DFT results

formula  symmetry  system  method  remark  result
HfNbAu  P4/nmm  Zr_Hf, on 1 of 8 sublattice sites  GGA-PBEsol  -  density of states within about 0.4 eV of the Fermi level 0.762 states/eV per atom
TiAl5  C2/m  (0 1 0) face, 4.3 Å thick  rev-vdW-DF2  doubtful: it includes the strain energy of another functional's geometry  surface energy 1.0 J/m²
Sc2CuSe  P21/m  Te_Se, on 1 of 8 sublattice sites  r²SCAN  -  density of states within about 0.4 eV of the Fermi level 0.675 states/eV per atom
AgAlSeS  I212121  -  HSE06  doubtful: the cell is unstable against strain in DFT  shear modulus (Hill average) 20.58 GPa; Young's modulus (Hill average) 55.41 GPa; Poisson's ratio (Hill average) 0.346; longitudinal speed of sound in a polycrystal 4.437 km/s; transverse speed of sound in a polycrystal 2.151 km/s; elastic Debye temperature 253.2 K